Simulation summary

Within r²SCAN+rVV10, TlCl2 in I41/a is found to have a hole mass (in the ab plane) of 7.7 m_e and a hole mass (along c) of 4.5 m_e.

(H3O)Ga(H5O2)F5·2H2O in Pc was studied in r²SCAN+rVV10, where its distance to the next valence band equals 0.00 eV.